Calculated properties

## Cd₄Zn₂Se₃Te₃ (space group No. 8)
LDA results
ΔE_f: -0.46 eV atom⁻¹

## 2H-SnS2 (space group P-3m1), sheet, 5 layers
r2SCAN+D3(BJ)-ATM results
conduction band minimum below the vacuum level: 5.17 eV
expt.: SnS2 (P-3m1): electron affinity = 4.16 eV (single crystal, 300 K, slight surface contamination, possible band bending, XPS and IPES)

## NiO (space group Fm-3m), (001) surface, 6.3 Å film
revPBE results
remark: not the ground state; doubtful
net magnetic moment μ: 0.82 μB per atom

## Zr₂TaAu (space group No. 40)
EAM (force field) results
isotropic shear modulus μ (Hill approximation): 32.35 GPa
E_Hill: 89.71 GPa
highest zone-center phonon frequency of the computed cell: 286.4 cm-1
energy of mixing ΔE_mix (reference states: Zr₃Au and Ta₃Au, both in space group Pm3̄n): -50.36 meV atom⁻¹

## SiCO₄ (space group No. 1)
HSE06@PBE results
calculated bandgap: 8.34 eV

## Ca₃AsPO₈ (space group No. 160)
PBEsol+D3(BJ) results
electron band mass: 0.49 m0

## Na2TaNbO6 (space group P4/mmm)
revPBE results
remark: doubtful
hole effective mass (harmonic mean over directions): 1.656 m0

## Zr₆C₅N (space group No. 162)
PBE results
remark: doubtful: it includes the strain energy of another functional's geometry
energy of mixing ΔE_mix (reference states: ZrN and ZrC, both in space group P63/mmc): 12.99 meV atom⁻¹